compound  space group  theory  computed VBM–CBM gap [eV]  expt.
RaSiCl6  R-3m, no. 166  DFT-r2SCAN  3.03  -
LiYPb  F-43m, no. 216  DFT-r2SCAN  1.03  -
LaPd7B2  P-6m2, no. 187  DFT-PBEsol  0.00  -
Cs2Ge2IBr5  Pm, no. 6  r2SCAN+rVV10  0.96  -
AgAlSiSe4  I-4, no. 82  DFT-HSE06  3.10  -
TaIn5S2  P-6m2, no. 187  DFT-r2SCAN  0.00  -
orthorhombic perovskite NaTaO3  Pnma, no. 62  DFT-HSE06  4.21  band gap 4.1 eV (orthorhombic, direct)
SrPtH4  P4/mmm, no. 123  DFT-HSE06  0.73  -
Sr4As2O  I4/mmm, no. 139  DFT-HSE06  1.84  -
KInP2S6  R3, no. 146  r2SCAN+rVV10  2.29  -
CrTh2TiN6  R3  DFT-HSE06  1.65  -
MgHg3F6  R32, no. 155  DFT-HSE06  4.03  -
CaO2  C2/c, no. 15  DFT-HSE06  5.27  -
Li2V8Au3H7  I4mm, no. 107  DFT-r2SCAN  0.00  -
ZnSbBr4  P-42c, no. 112  r2SCAN+rVV10  0.00  -
Li3SrAlTe4  P-43m, no. 215  DFT-HSE06  2.78  -